When Ca2Pd4SiGeAs2 (Amm2) is calculated with rVV10 (remark: doubtful: it includes the strain energy of another functional's geometry), the ΔH_mix relative to CaPd2SiAs (I4mm) and CaPd2GeAs (I4mm) is -0.340 meV/atom.